Computed values

one Pt atom on free-standing pristine graphene, at 6% biaxial tension by rev-vdW-DF2 on r2SCAN+rVV10 geometries (remark: not checked against measurements) => permeation barrier across the sheet, referenced to the landing site 4.75 eV
single Sb atom on suspended single-layer 1H-TaS₂ with one V_S in the top face by RPBE on rev-vdW-DF2 geometries (remark: not checked against measurements) => activation energy for passing through the sheet from above, starting from the landing site 4.13 eV, permeation barrier through the sheet from the lower side, relative to the adsorption site where the atom lands 3.06 eV